r2SCAN+rVV10 gives a gain peak (mostly the bend of OH bonded to two Hf) in the infrared difference spectrum (after less before, reacting groups only, field normal to the surface, 20 cm-1 line width) of the step O-HfCl3* + H2O → O-HfCl2(OH)* + HCl (earlier: HfCl4 binds at O-H and loses Cl as HCl) on amorphous HfO2 with a surface OH density of 6.7 nm⁻² (1.2 nm² per periodic cell) (remark: not checked against measurements; one small patch, and a learned potential made the glass; the product may have lower forms) an IR band strength gained per cell, quoted for a single line with the same peak height of 3.1 km/mol.
PBE0-D3(BJ) on r2SCAN+rVV10 geometries gives the reaction Al-O + H2 → Al-H + H-O of one molecule with one Al-O bond in LaAlO3 in the amorphous state (for cleavage of an individual 1.76 Å Al–O bond chosen for a low-lying transition state, target Al bearing 4 O, departing O shared by 1 Al and 3 La at 84°, 123° and 131° to that bond) (remark: the same calculation in r2SCAN+rVV10 missed its lab check on reaction energies; a learned potential made the glass; other bonds change too; the search is unsure in glasses with a metal; the attacked bond doesn't fully break) an energy change on reaction, starting from the free gas and the gas-free glass (negative when favoured) of 0.18 eV.
r2SCAN with half a core hole predicts that an O atom (neighbours In at 2.08 Å (which has 6 O), In at 2.17 Å (6 O), In at 2.28 Å (5 O), In at 2.29 Å (6 O)) in amorphous In-Zn mixed oxide with a molar In-to-Zn ratio of 5:1 (quenched, defect-free, sample ID 7, 1 eV broadening applied, energy calibrant: measured ZnO peak) (remark: such values missed their lab check; a learned potential made the glass) has a leading-edge position of the O K-edge XAS at σ_abs = 0.25 Mb of 531.60 eV, a centroid energy of the O K-edge absorption spectrum between 528 and 548 eV of 538.21 eV, a photon energy of the 1st of 3 absorption maxima at the oxygen K edge of 533.5 eV, an absorption peak position E_peak at the O K edge (peak 2 of 3) of 537.0 eV and an O K-edge XAS peak energy E_peak (3rd of 3) of 546.0 eV.
r2SCAN gives an O atom (bonded to 1 In, 1 Ga and 1 Zn at 1.85 to 2.06 Å) in amorphous In-Ga-Zn-O (In:Ga:Zn = 2:1:2) (melt-quench model no. 5, without defects) (remark: such values missed their lab check; a learned potential made the glass) an oxygen-17 quadrupolar coupling C_Q of 3.95 MHz and a ηQ of 0.58.
DD-RSH-CAM gives a lithium substitutional on aluminum in ordered In0.125Al0.875N in Cm, No. 8 (ordered alloy, Wyckoff position 2a, coordinated by 4 N at an average distance of 1.91 Å) (remark: a lower state may be missing) a FWHM at 300 K of the luminescence from electron capture by a centre of charge -1 of 0.63 eV.
rev-vdW-DF2 gives atomic I adsorbed on Ir(111) precovered with 3.1 acac per nm² (1.61 nm² cell, acac: acetylacetonate) (remark: this method missed its lab check on clean surfaces; the layer has a lower arrangement that the search missed; the search may have missed a lower arrangement of the layer) an adsorption energy E_ads (negative = bound) of -2.65 eV.
PBEsol on r2SCAN geometries gives a zirconium substitutional on molybdenum in Mo3Al in Pm-3n, No. 223 (rich limits from the elemental reference phases or the onset of spontaneous vacancy formation, neglecting secondary compound phases) (remark: not checked against measurements) a solution energy of Zr under Mo-rich conditions, relative to bulk Zr of 0.22 eV and a solution energy of Zr under Al-rich conditions, relative to bulk Zr of -0.09 eV.
rev-vdW-DF2 predicts that the dissociation of adsorbed CO into C and O adatoms on Mo(110) with 6.2 preadsorbed I atoms per nm² (slab cell with a surface area of 1.12 nm²) (remark: this method missed its lab check on clean surfaces' barriers; the barrier may be too high, as the path starts above the reactants' lowest state) has an intrinsic activation energy of the surface step, from the adsorbed reactant of 1.21 eV, a reverse activation barrier from the separately adsorbed products of 2.53 eV and a transition-state destabilization relative to the clean surface, both energies referenced to the gas (positive = less stable) of 0.60 eV.
r2SCAN gives Cu_i at the P-terminated core of the 90° Shockley partial in InP in F-43m, No. 216 (Burgers vector 1/6⟨112⟩, line along ⟨110⟩, glide plane (111), core structure: glide set, with the double-period reconstruction, one defect per 16.7 Å of line) (remark: this method missed its lab check in Si; includes the potential of a charged line, which depends on the cell) a binding energy to the dislocation (positive = attractive) at a Fermi level 0.49 eV above the VBM of 0.45 eV and a binding energy to the dislocation (positive = attractive) at a Fermi level 1.03 eV above the VBM of 1.62 eV.
PBEsol ΔSCF on r2SCAN+rVV10 geometries predicts that a Cl atom (bonded to 3 Cu of the surface) of the adsorbed product of the step WCl5 → WCl4* + Cl* on bare Cu(111) (coverage 1.14 per nm²) (remark: not checked against measurements; may be in another magnetic state; the product may have lower forms) has a Cl 2p3/2 binding energy shift relative to Cl bonded to H in gas-phase HCl (work function of the adsorbate-free surface added) of -4.18 eV.
RPBE gives Pt3 cluster adsorbed on clean RuAl(110) (no chemical reaction with the support) (remark: the same calculation in r2SCAN+rVV10 missed its lab check) a flat-lying to heaped or upright conversion energy of 1.51 eV.
HSE06 gives a silicon vacancy close to the Si(001)/HfO2 interface (0.3 Å into the Si from interface 2, the lower (001) face of Si against HfO2, at a site bonded to 2 O + 2 Si) (remark: one site in one model; one charge is only metastable; includes a wider rearrangement of the stack; this method missed its lab check; includes rebonding) a vertical trap level ET − EV(Si) for charge -1 → 0 of 0.77 eV, a lattice relaxation energy following the vertical -1 → 0 transition of 0.54 eV and a mass-weighted displacement ΔQ between charge states 0 and -1 of 20.7 amu^½ Å.
r2SCAN predicts that Ga-doped, O-deficient tetragonal Hf0.25Zr0.75O2 (P42/nmc) with Ga on 12.5% of cation sites and compensating vacancies on 3.12% of O sites (zero external stress, random alloy modelled by one Zr21Hf7Ga4O62 SQS) (remark: not checked against measurements; the tetragonal cell is distorted, and is tetragonal only on average) has an average high-frequency dielectric constant ε∞ of 4.84.
HSE06 ΔSCF on r2SCAN geometries gives a magnesium–aluminum defect pair (Mg_Ga–Al_Ga) in monoclinic Ga2O3 (charge -1, on the Ga site with 6 O at 1.94 to 2.08 Å, atom: Al with 6 O at 1.83 to 2.04 Å, part of the defect) (remark: such values missed their lab check, which had only other elements) an Al 2p core-level binding energy shift relative to substitutional Al on the Ga site in charge state 0 of -0.53 eV.
r2SCAN on r2SCAN+rVV10 geometries predicts that a substrate-free film of 7 cation layers cut parallel to (0001) from a wurtzite-type AlN crystal (P63mc) (2×2 slab, positive and negative faces covered with OH⁻ and H⁺, respectively, at 3 per 33 Å² each) (remark: not checked against measurements; the bare film is only metastable) has an adsorption energy ΔE_ads of H2O on the bare slab, normalized per pair of surface charges added (negative if stabilizing) of -5.583 eV.
r2SCAN predicts that an O atom (of a hydroxyl; neighbours In at 2.18 Å (which has 5 O), In at 2.18 Å (6 O), In at 2.39 Å (6 O); H at 0.976 Å; 0.98 Å from the defect) at interstitial H (charge +1; as a hydroxyl; nearest metals In at 2.5 Å, In at 2.6 Å, In at 2.7 Å, Ga at 2.8 Å and Ga at 2.8 Å) in amorphous In-Ga mixed oxide with a molar In-to-Ga ratio of 1:1 (remark: not checked against measurements; a learned potential made the glass; includes a lasting rearrangement of the glass; without the cell's charged background, about 0.2 eV higher per unit of positive charge; with the core hole its sign may differ) has an O 1s binding energy shift without final-state effects, relative to the O average in the defect-free film of 1.12 eV and an O 1s binding energy shift without final-state effects, relative to the same atom in the absence of the defect of 1.42 eV.
rev-vdW-DF2 gives an ordered monolayer of the thiol C8H18S (R-SH → RS* + H*, R = octyl, H* on a surface anion) on bare tetragonal SrTiO3(001), SrO-ended (4.95 × 10¹⁴ molecules/cm², 3 per cell) (remark: protons moved, so the layer isn't quite the equation's product) a gauche defect count of the molecular tails of 0 per cell, a mean number of surface anchoring bonds of 2 per molecule and an average S–Sr bond length (molecule–surface) of 3.11 Å.
binary-encounter-Bethe (BEB) theory on G0W0 levels//ωB97X-D3(BJ) gives gaseous NiBr2 (name: nickel dibromide) (remark: not checked against measurements) a 12 eV total electron ionisation (EI) cross-section of 0.374 Å², a 15 eV total electron ionisation (EI) cross-section of 2.21 Å², a 20 eV total electron ionisation (EI) cross-section of 4.91 Å², a 30 eV total electron ionisation (EI) cross-section of 8.22 Å², a 50 eV total electron ionisation (EI) cross-section of 10.7 Å² and a 70 eV total electron ionisation (EI) cross-section of 11.2 Å².
PBEsol ΔSCF on r2SCAN+rVV10 geometries predicts that a Co atom (bonded to 3 C and H, and to N of the surface) of intact adsorbed CoCp(CO)2 on pristine TiN(100) (surface coverage 0.86 nm⁻²) (remark: not checked against measurements; partly dissociated, with a bond stretched by over 18%; less sure for a transition metal in a compound) has a core-level Co 2p3/2 binding-energy shift (relative to Co bonded to 7 C in gaseous CoCp(CO)2, after adding the adsorbate-free surface's work function) of -4.23 eV.
PBEsol gives the band of the antisymmetric C-H stretch of CH3 bonded to N (the lower in wavenumber of 2 such; 2 modes per cell) at the reacting site after the step SiMe3(NMe2) → SiMe3* + NMe2* on clean GaAs(110) slab (1.4 nm² per periodic cell) (remark: not checked against measurements; the product may have lower forms; rough, from few k-points) an IR intensity per cell summed over both in-plane directions of 120 km/mol.
r2SCAN+rVV10 gives the band of the Ge-Si stretch of SiH bonded to two Cl and Ge (one mode per cell) at the reacting site after the step SiH2Cl2(g) → SiHCl2* + H* (at the two atoms of one dimer (bare Ge and bare Ge)) on clean Ge(001)-(2×1) surface (2.6 nm² per periodic cell) (remark: the product may have lower forms) a band position (harmonic approximation) of 354 cm^-1 and a harmonic wavenumber ν̃ of the deuterated analogue (D instead of H) of 341 cm^-1.
RPBE on r2SCAN geometries predicts that Os impurity in IrO2 in P42/mnm, No. 136 (rich limits from the elemental reference phases or the onset of spontaneous vacancy formation, neglecting secondary compound phases) (remark: not checked against measurements; this route is in doubt) has an activation energy for interstitial diffusion at equilibrium under Ir-rich conditions, referenced to the most stable site of 6.59 eV and an activation energy for interstitial diffusion at equilibrium under O-rich conditions, referenced to the most stable site of 8.42 eV.
PBEsol on HSE06 geometries predicts that a carbon–beryllium defect pair (C_i–Be_C) in C in Fd-3m, No. 227 (charge -1, spin 1/2, about C1 symmetry, nucleus: C with 2 C at 1.25 to 1.34 Å and 1 Be at 1.59 Å, part of the defect and with the most spin) (remark: this charge is never the stable one) has a ¹³C isotropic hyperfine parameter a_iso of 96.0 MHz, a ¹³C anisotropic hyperfine parameter b (A∥ = a + 2b) of 64.2 MHz and a Voronoi spin population of the atom of 0.552 electrons.
r2SCAN predicts that (Sr, Hf) co-doped layered hexagonal GaN with 4.17% Sr and 4.17% Hf on the cation sites, layers held flat (zero external stress, random alloy modelled by one Ga44Sr2Hf2N48 SQS) (remark: not checked against measurements) has an energy relative to the wurtzite phase of 436.0 meV per formula unit.
HSE06//r2SCAN+rVV10 gives the reaction O(surface) + 2 HF(g) → 2 F(surface) + H2O(g) on rearranged form of fluorinated α-Al2O3(1-102), with terminal F and bridging F, after replacing 1.6 O per nm² by 2 F each (1.22 nm² slab cell) (remark: not checked against measurements; a rebuilt layer, which a real surface needn't reach) an average reaction energy from zero to this coverage of -1.60 eV and a ΔEr averaged over the coverage interval starting at 0.8 nm⁻² and ending at this coverage of -2.01 eV.
HSE06 predicts that a silicon vacancy close to the Si(001)/Al2O3 interface (4.6 Å into the Si from interface 2, the lower (001) face of Si against Al2O3, at a site bonded to 4 Si) (remark: one site in one model; one charge is only metastable; a nearby site is lower; a lower state of another sort isn't counted; not converged with the cell's size; this method missed its lab check) has a thermodynamic transition level ε(-2/-3) relative to the Si valence band maximum of 1.48 eV, a depth of the (-2/-3) transition level below the Si conduction band edge of -0.36 eV, a thermodynamic transition level ε(-2/-3) relative to the valence band maximum of amorphous Al2O3 of 4.89 eV and an E_CBM(a-Al2O3) − ε(-2/-3) of 0.54 eV.
r2SCAN+rVV10 gives HfSSe on SnS2 with the S plane at the interface (S-Hf-Se upward), AbC BcA stacking (registry given bottom first, anions in caps, strained to a shared lattice constant a) (remark: not checked against measurements) a vacuum-aligned VBM at Γ (upper-side vacuum) of -6.110 eV, a layer-projected weight of the valence band maximum (VBM) on layer 1 from the bottom of 0.00 %, a layer-projected weight of the valence band maximum (VBM) on layer 2 from the bottom of 100 %, a M-point conduction-band minimum (CBM) measured from the upper-surface vacuum level of -5.263 eV, a contribution of layer 1 from the bottom to the conduction band minimum of 76 % and a contribution of layer 2 from the bottom to the conduction band minimum of 24 %.
r2SCAN+rVV10 gives Ca on Al's site in Al2SbAs in P-4m2 (an ordered alloy) a Bader charge on Ca for defect charge state q = -1 of 1.39 e.
ωB97M-V/SMD//B3LYP-D4 gives the third transition state in the aqueous cleavage of the Si-N bond of Si(NH2)2F-N(SiH3)2 (a cluster model of silicon nitride) by HO2⁻ (keeping its O-O bond) (3 further explicit waters, etchant at 1 mol/L, associative path; at this point: Si-O forms and 2 H transfers) a Wiberg bond index of the Si–N bond to the leaving group of 0.61, a central Si atomic charge (IAO) of 1.77 e, an IAO partial charge of the leaving nitrogen atom of -1.33 e and a Wiberg index for the partially formed Si-O bond of 0.31.
CCSD(T) with measured sublimation enthalpies and rev-vdW-DF2's formation energy of the solid predicts that the reaction 5 TiCpCl3(g) + 3 SiCl4(g) + 16 H2(g) → Ti5Si3(s) + 5 CpH(g) + 27 HCl(g) has an enthalpy change of the reaction at 298 K of 25.30 eV.
TASK predicts that Al replacing Zr near the interface of an amorphous ZrO2 layer on amorphous Al2O3 (z = 2.7 Å into a-ZrO2 (z = 0 at interface 1), bonding neighbors: 8 O) (remark: one site in one model; a metastable level in HSE06; includes a wider rearrangement of the stack; involves a charge at which the stack's own anions bond to each other; the same calculation in HSE06 missed its lab check) has a thermodynamic transition level ε(+1/0) relative to the valence band maximum of amorphous ZrO2 of 0.86 eV.
RPBE on r2SCAN geometries gives Mg at an Ti site in a-Ti42C17N41 (sample mean, one value per site) (remark: not checked against measurements; a learned potential made the glass; only 2 sites gave a value; sites were chosen for an easy hop of the host's atom) a binding energy with an adjacent titanium vacancy, positive when binding is favorable of 0.38 eV and a vacancy-hop activation energy relative to Ti self-diffusion (migration barrier difference minus binding energy) of -1.49 eV.